First-principles data

Cu5Rh3 (Cmmm, no. 65) by rMS-RPBEl (remark: doubtful: it includes the strain energy of another functional's geometry) -> enthalpy of formation 0.11 eV atom⁻¹
In4CuAg2 (C2/m, no. 12) by LDA (remark: doubtful: it includes the strain energy of another functional's geometry) -> enthalpy of formation -0.02 eV atom⁻¹
ZrHfI4Cl2 (C2, no. 5) by rev-vdW-DF2 -> enthalpy of formation -1.45 eV atom⁻¹
ZrWO4 (I41/amd) by PBEsol -> enthalpy of formation -2.45 eV atom⁻¹